| crystal | symmetry | case | functional | remark | result |
|---|---|---|---|---|---|
| a free-standing (110) film of 6 cation layers cut from rutile (P42/mnm) TiO2 | - | 2×1 cell, bare, doped with 2 Nd for Ti and 1 O vacancy per 38 Å² cell, dopants in the second cation layer | PBEsol on r2SCAN+rVV10 geometries | not checked against measurements | solution energy (taking up hexagonal Nd2O3 and giving off rutile TiO2) 0.452 eV per Nd; doping-induced shift of the dopant-side vacuum level relative to the far-side vacuum level 0.21 eV |
| dissociation of SiH3Cl* into SiH3* and Cl* on the Si-terminated Mo3Si(110) surface precovered with 8.9 Si atoms/nm² | - | slab area 1.35 × 10⁻¹⁴ cm² per cell | harmonic transition-state theory on RPBE//rev-vdW-DF2 | - | log10 of the reverse rate coefficient in s⁻¹ per surface site at 300 °C, for unit coverages of the reacting species -1.0; log10 of the reaction probability per incident gas molecule at 300 °C -10.6 |
| beta-Si3N4 | P63/m, no. 176 | Mg_Si-H_i, M_tot = 1 μ_B at q = -2, M_tot = 0 μ_B at q = -3 | DD-r2SCAN | one charge is never the lowest (negative U); it has rearranged away from the named sites; the pair isn't bound at some charges | ΔQ (-2/-3) 3.06 amu^½ Å; largest atomic displacement between the -2 and -3 charge states 0.74 Å |
| AlN | - | Y_Al-H_i, charge +1, Cs symmetry, local vibrational mode: the 3rd highest of 4, a bend or wag of H across its bond to N | RPBE at r2SCAN's lattice | - | harmonic wavenumber 940 cm-1 |
| ZnO | - | Ag_Zn-V_O, charge +2, spin 1/2, about Cs symmetry, nucleus: Zn with 4 O at 1.95 to 2.00 Å, 3.07 Å from the atom with the most spin, mean of 2 alike | DD-PBE0 on HSE06 geometries | - | CQ(⁶⁷Zn) -9.91 MHz; spin density integrated over the atom's Voronoi cell 0.005 electrons |
| Ge | Fd-3m, no. 227 | Se_Ge at the 30° Shockley partial, Burgers vector 1/6⟨112⟩, line along ⟨110⟩, glide plane (111), core structure: glide set, with its core atoms paired along the line, one defect per 16.1 Å of line | r2SCAN | not checked against measurements | Fermi level above the bulk VBM at which the defect in the bulk changes between charge states +2 and +1 0.10 eV |
| adsorbate-free Rh (111) facet | - | Cl atom (bonded to 3 Rh of the surface; one of 2 alike) of the adsorbed product of the step TiCl3* → TiCl2* + Cl* (earlier: TiCl4 dissociates at its bond to Cl), at a coverage of 1.01/nm² | RPBE ΔSCF on r2SCAN+rVV10 geometries | not checked against measurements; the product may have lower forms | Cl 2p3/2 binding energy shift relative to Cl bonded to Ti in gas-phase TiCl4 (work function of the adsorbate-free surface added) -2.30 eV |
| lone yttrium atom on a free-standing one-layer InSe membrane with one missing Se atom in the top face | - | at the saddle point for penetration through the sheet | r2SCAN+rVV10 | - | signed height from the midplane of the layer, positive above 1.27 Å; net atomic charge of Y from Bader analysis 1.70 e; atomic moment of yttrium by Hirshfeld analysis 0.24 μB; net spin magnetization 1 μB; shortest Y–Se distance d_min 2.88 Å; shortest Y–In distance d_min 3.09 Å |
| amorphous CaMgSi2O6 | - | one Ar atom, at one cell's bottleneck, in a ring of 1 Ca, 2 Mg, 3 Si and 6 O atoms, centred 1.12 Å from the nearest atom of the undisturbed glass, closest contact Ar to O 2.60 Å, at the transition state | r2SCAN+rVV10 | a learned potential made the glass; bonds of the glass change | Bader effective charge of argon -0.02 e; largest single-atom displacement of the glass network 1.61 Å; glass strain energy 1.50 eV |
| adsorbate-free Mo (110) facet | - | Hf atom (bonded to 3 N and C, and to 3 Mo of the surface) of intact adsorbed HfCp(NMe2)3, at a coverage of 0.89/nm² | RPBE ΔSCF on r2SCAN+rVV10 geometries | not checked against measurements; partly dissociated, with a bond stretched by over 18%; less sure for a transition metal in a compound | core-level Hf 4f7/2 binding-energy shift (relative to Hf bonded to 3 N and 5 C in gaseous HfCp(NMe2)3, after adding the adsorbate-free surface's work function) -0.79 eV |
| Si at the coincidence interface of Cu(111) with Al-terminated wurtzite AlN(0001) | - | one solute atom per 0.72 nm², matched at 13:9 surface cells, rotated by 13.9°, AlN strained by -2.2% and -2.2% | r2SCAN | not checked against measurements; an idealized interface, with no sites tried inside the AlN; the conductor would break within itself first | solute segregation energy to the free Cu fracture surface relative to a substitutional site in bulk Cu (negative if bound) -0.43 eV |
| [TaO(C2H3O2)2(OH)2(H2O)]− in water | - | distorted octahedral, singlet, ligand bound by 2 carboxyl O; ligand, in any protonation state: acetate | B3LYP-D4/C-PCM with no outer waters | - | bond distance d(O–H) for the H with the most positive atomic charge 0.969 Å; vibrational zero-point energy 407.5 kJ mol⁻¹; Ta coordination number 6 |
| Ti45Si30N25 (amorphous) | - | from a melt-quench simulation | PBEsol | a learned potential made the glass | typical nearest-neighbour N–N separation 2.70 Å; representative nearest-Si distance for N atoms 3.04 Å; representative nearest-Ti distance for N atoms 1.97 Å; typical nearest-neighbour Si–Si separation 2.43 Å; representative nearest-Ti distance for Si atoms 2.54 Å; typical nearest-neighbour Ti–Ti separation 2.80 Å |
| SiO2(101) (α-cristobalite, 4.9 single silanols/nm²) | - | band of the bend of OH bonded to Si (mixed with the Si-O stretch of OH bonded to Si; motion of the slab's own bonds; one mode per cell) at the reacting site before the step O-SiMe3* + SiH2Cl2 → O-SiH2Cl* + SiMe3Cl (earlier: SiMe3(NMe2) binds at O-H and loses NMe2 as HNMe2), computational cell 1.6 nm² in area | rev-vdW-DF2 | such values missed their lab check in r2SCAN+rVV10 | harmonic wavenumber 974 cm-1 |
| amorphous In-Ga-Zn oxide (In:Ga:Zn = 2:3:1) | - | O atom (neighbours Zn at 1.91 Å (which has 3 O), In at 2.09 Å (5 O), In at 2.10 Å (6 O); 3.07 Å from the defect) at an O vacancy with one H 3.0 Å away (charge -1; as H on metal; the missing O was bonded to 2 Ga and 1 Zn; the metals nearest to the vacant site are Zn at 1.8 Å, In at 2.0 Å, In at 2.5 Å, Ga at 3.3 Å and Ga at 3.5 Å) | r2SCAN ΔSCF | not checked against measurements; a learned potential made the glass; metals trap two of the electrons, and in HSE06 such forms are almost never as stable as charge +1; includes a lasting rearrangement of the glass; without the cell's charged background, about 0.2 eV higher per unit of positive charge | O 1s core-level binding energy shift relative to the O average in the defect-free film -1.11 eV |
| In | I4/mmm, no. 139 | bct, sheared along [100] on (011), all other stress components zero | RPBE | in r2SCAN the structure is unstable, or nearly so, even before it's strained; so low a stress is rough, and there may be a later peak | true stress in shear at 20% strain 0.46 GPa; true stress in shear at 21% strain 0.45 GPa; true stress in shear at 21.4% strain 0.42 GPa; true stress in shear at 21.9% strain 0.01 GPa; true stress in shear at 22.8% strain 0.00 GPa; true stress in shear at 24.5% strain 0.01 GPa |
| a single Al adatom on monolayer 1T-PtS2 | - | - | PBEsol | the same calculation in r2SCAN+rVV10 missed its lab check on metal adatoms; the adatom is metastable, as it's lower once it enters or rearranges the surface | Ead, free-atom reference (negative for exothermic adsorption) -2.400 eV |
| MgO | - | point defect Ni_Mg, charge +1, spin 1/2, about D4h symmetry, nucleus: Mg with 6 O at 2.08 to 2.11 Å, 4.23 Å from the atom with the most spin, mean of 2 alike | DD-PBE0 on HSE06 geometries | the isotropic part lacks core polarization | A_iso(²⁵Mg) -1.75 MHz; axial component b of the ²⁵Mg hyperfine tensor (A∥ = A_iso + 2b) -0.30 MHz |
| elementary step CoCl2* → CoCl* + Cl* on CoSi(100) (Co/Si termination) precovered with 8.5 Cl nm⁻² | - | slab area 1.17 × 10⁻¹⁴ cm² per cell | rev-vdW-DF2 | this method missed its lab check on clean surfaces' barriers; the surface itself rearranges; the layer rearranges into a higher form than its reference, and a lower one may exist; an adsorbed state may be short-lived; the barrier may be too high, as the path starts above the reactants' lowest state; only an estimate, as no saddle converged | activation barrier relative to the adsorbed reactant 0.97 eV |
| In-Ga-O in the amorphous phase (In:Ga at. ratio 1:2) | - | O atom (bonded to 1 In and 2 Ga; 3.99 Å from the defect) at an O vacancy (charge +2; the missing O was bonded to 3 Ga; nearest metals Ga at 1.9 Å, Ga at 2.1 Å, Ga at 2.4 Å, Ga at 3.1 Å and In at 3.3 Å) | r2SCAN | such values missed their lab check; a learned potential made the glass | ¹⁷O NMR quadrupolar coupling parameter C_Q 4.87 MHz; EFG asymmetry parameter η 0.41 |
| diffusion of the interstitial N in bulk Al3Sc | - | - | rev-vdW-DF2 | the same calculation in r2SCAN missed its lab check | migration energy (Em) 0.96 eV |
| In-Ga-O in the amorphous phase (In:Ga at. ratio 1:1) | - | Ga atom (bonded to 5 O at 1.86 to 2.08 Å), sample 8, generated by quenching, no defect introduced | LAK on r2SCAN geometries | such values missed their lab check; a learned potential made the glass | NQCC C_Q for Ga-71 -19.9 MHz |
| GaN | - | Ca_Ga-F_N, most favourable atomic arrangement for each defect charge | r2SCAN | one charge would lose its carrier to a band; not checked against measurements | trap level Et − Ev (+/-) 2.52 eV; linear pressure coefficient of ε(+1/-1) − E_VBM 1 meV/GPa; linear pressure coefficient of E_CBM − ε(+1/-1) 35 meV/GPa |
| InF3(01-12) | - | reaction In(dmae)2* + F* → In vacancy + InF(dmae)2(g) (dmae = 2-dimethylaminoethoxide) at a top In atom (originally bonded to 6 F), 1.17 nm² cell | r2SCAN+rVV10 | not checked against measurements | energy cost of releasing the etch product from the surface into the gas phase 4.97 eV |
| one H sitting in an O vacancy of amorphous In-Sb oxide having In:Sb = 5:1 | - | avg. over sites | HISS + transition-state theory with r2SCAN prefactors | a learned potential made the glass; not checked against measurements; in r2SCAN it would probably ionise first at some sites | common logarithm of the jump frequency in s⁻¹ for the lowest-barrier H migration step among metal cations, charge state +1, at 100 °C -11.7; common logarithm of the jump frequency in s⁻¹ for the lowest-barrier H migration step among metal cations, charge state +1, at 250 °C -4.4; common logarithm of the jump frequency in s⁻¹ for the lowest-barrier H migration step among metal cations, charge state +1, at 400 °C -0.4 |
| In-Zn-O in the amorphous phase (In:Zn at. ratio 2:1) | - | O atom (bonded to 4 In; 2.70 Å from the defect) at an O vacancy holding one H (charge -1; as H on metal; the missing O was bonded to 3 In and 1 Zn; nearest metals In at 1.8 Å, In at 2.3 Å, Zn at 2.7 Å, In at 3.7 Å and In at 3.8 Å) | LAK on r2SCAN geometries | such values missed their lab check; a learned potential made the glass; it may ionize in a larger cell; metals trap two of the electrons, and in HSE06 such forms are almost never as stable as charge +1 | ¹⁷O NMR quadrupolar coupling parameter C_Q 1.82 MHz |
| a Si dangling bond (backed by two Si and one O) near the interface of HfSiO4 on Si(001) | - | 0.7 Å into the Si from interface 1, the upper (001) face of Si against HfSiO4, total charge +1, reaction: Si-H → bare Si + H in a nearby bond | HISS | one path at one site in one model; the same calculation in HSE06 missed its lab check | ETS relative to neutral passivated site + hole at Si VBM 2.40 eV; final-state energy relative to the neutral passivated site and a hole at the Si valence-band maximum 1.50 eV |
| rutile SnO2 | P42/mnm | Al on Sn's site next to Al on Sn's site, in its lowest form at each charge | DD-r2SCAN | not checked against measurements | acceptor ionization energy (0/-) 1.27 eV; linear pressure coefficient of ε(0/-1) − E_VBM -7 meV/GPa; linear pressure coefficient of E_CBM − ε(0/-1) 61 meV/GPa |
| hexagonal La2O3 | P-3m1, no. 164 | point defect Ti_La, M_tot = 1 μ_B at q = +2, M_tot = 0 μ_B at q = +1 | r2SCAN | one charge would lose its carrier to a band; the host also self-traps holes; such energies were too low in their lab check | vertical photoionisation energy for hole release from charge state +2 0.80 eV |
| W | Im-3m, no. 229 | ordered alloy with germanium at a site fraction x = 1/16 on the tungsten sublattice, W15Ge cell in Pm-3m, no net charge, uniaxial-stress tension in [100], other stress components zero | PBEsol | - | Cauchy stress at 1% tensile strain 3.49 GPa; Cauchy stress at 2.5% tensile strain 8.27 GPa; Cauchy stress at 5% tensile strain 15.0 GPa; Cauchy stress at 7.5% tensile strain 19.9 GPa; Cauchy stress at 10% tensile strain 22.5 GPa; Cauchy stress at 12.5% tensile strain 23.7 GPa |
| amorphous In-Zn oxide (In:Zn = 1:5) | - | O atom (bonded to 4 Zn; 3.81 Å from the defect) at interstitial H (charge -1; as a hydroxyl; nearest metals Zn at 2.3 Å, Zn at 2.3 Å, Zn at 2.6 Å, In at 2.6 Å and In at 2.6 Å) | r2SCAN | not checked against measurements; a learned potential made the glass; metals trap two of the electrons, and in HSE06 such forms are almost never as stable as charge +1; without the cell's charged background, about 0.2 eV higher per unit of positive charge; with the core hole its sign may differ | O 1s binding energy shift in the initial-state approximation, relative to the O mean in the pristine film 0.00 eV; O 1s BE shift (initial state only, same atom, defective minus pristine) 0.36 eV |
| Ni | - | diffusion of the Mg_Ni-V_Ni complex, path: the lowest for long-range travel | PBEsol | - | barrier height for migration 1.29 eV |